Simulation summary

Formula & Symmetry & Method & Remark & Alloy formation enthalpy from the P$\bar{1}$ parent compounds SrAgBr$_{6}$ and SrAgI$_{6}$ [meV atom⁻¹] \\
\hline
SrAgIBr$_{5}$ & #1 & DFT (r2SCAN) & doubtful: it includes the strain energy of another functional's geometry & 21.16 \\